3C-aluminum nitride was studied in PBE0+D4, where its calculated bandgap energy equals 5.26 eV. In experiments on it, the band gap is 5.34 eV (zincblende).
orthorhombic tridymite (silicon dioxide) (C222₁, orthorhombic) (+1.5% [010] uniaxial strain) was studied in non-SCC DFTB (tight binding), where its energy relative to the unstrained structure equals 0.767 meV per atom and its uniaxial stress (+ tensile, − compressive) equals 1.235 GPa.
Within vdW-DF-cx, rhombohedral AsCCaN (R3m, rhombohedral) is found to have an electron effective mass of 1.40 m0.
Within DFT-LDA, MnFePd3Ni3 (Pmmm) (+2.4% uniaxial strain along [010]) is found to have a mean density of states in a window of roughly ±0.2 eV centred on E_F of 0.769 states/eV per atom, a near-E_F spin polarization of -37.69 % and a largest single-site spin moment (m_max) of 3.616 μ_B.
tetragonal Ba₂CrNiO₆ (P4/mmm, tetragonal) was studied in PET-OMat-S (machine-learned potential) (remark: doubtful: it relaxed to a cell whose proportions differ from the given one's by over 8%; without LO-TO splitting), where its highest phonon wavenumber at q = 0 (without LO–TO splitting) equals 649 cm-1.
Mo3WS8 (Imm2) (+2% biaxial strain in the (010) plane) was studied in PET-OMat-S+D3(BJ) (machine-learned potential), where its atomic volume equals 18.1 Å3/atom.
orthorhombic Ba₃HfO₉Ti₂ (Amm2, orthorhombic) (-1% [001] uniaxial strain) was studied in DFT (PBE), where its atomic volume equals 13.6 Å3/atom.
orthorhombic AuRbSe (Cmcm, orthorhombic) ((001)-plane biaxial strain: +3%) was studied in r2SCAN meta-GGA, where its calculated bandgap energy equals 2.10 eV.
Within r2SCAN meta-GGA, MgCuO2 (R-3m) (remark: doubtful: it includes the strain energy of another functional's geometry) is found to have a heat of formation of -1.70 eV atom⁻¹.
Within DFT (PBEsol), tetragonal Cu₈O₃S (P-42m, tetragonal) (+1% [110] uniaxial strain) is found to have an electron effective mass of 0.35 m0.
monoclinic ordered Zr₀.₂₅Ti₀.₇₅Si (Pm, monoclinic) (-2.4% [100] uniaxial strain) was studied in DFT (PBEsol), where its calculated bandgap energy equals 0.00 eV.
2H-gallium antimonide was studied in DFT (PBEsol), where its G_VRH equals 27.63 GPa, its E_VRH equals 69.19 GPa, its elastic stiffness coefficient c11 equals 90.98 GPa, its elastic stiffness coefficient c12 equals 33.86 GPa, its elastic stiffness coefficient c13 equals 17.15 GPa and its elastic stiffness coefficient c44 equals 21.37 GPa. In experiments on GaSb (sphalerite, F-43m), the Young's modulus is 76 GPa. In experiments on GaSb (zincblende, F-43m), the shear modulus is 35.4 GPa (isotropic polycrystal average).
Within RPBE, rhombohedral AgHF₂ (silver hydrogen fluoride) (R-3m, rhombohedral) is found to have a compression modulus of 29 GPa.
Within PW91, tetragonal AgFePd₆ (P4/mmm, tetragonal) is found to have a mean density of states in a window of roughly ±0.2 eV centred on E_F of 1.023 states/eV per atom, a near-E_F spin polarization of -28.28 % and a largest single-site spin moment (m_max) of 3.342 μ_B.
tetragonal Cu₇Ir (P4/mmm, tetragonal) (+1.5% [110] uniaxial strain) was studied in DFT (PBEsol), where its mean density of states in a window of roughly ±0.2 eV centred on E_F equals 0.483 states/eV per atom, its energy relative to the unstrained structure equals 1.258 meV per atom and its uniaxial stress (+ tensile, − compressive) equals 2.130 GPa.
Within DFT (PBE), Pb2ZrTiO6 (P4/mmm) is found to have an atomic volume of 13.6 Å3/atom.